non-polar orthorhombic (Pbcn) HfO2 with Sn on 3.12% of the cation sites and uncompensated vacancies on 3.12% of the O sites, stress-free, one quasi-random Hf31SnO62 cell | DFT (PBEsol) (remark: not checked against measurements) | shortest edge of the pseudocubic cell 4.910 Å | middle edge of the pseudocubic cell 5.192 Å | longest edge of the pseudocubic cell 5.702 Å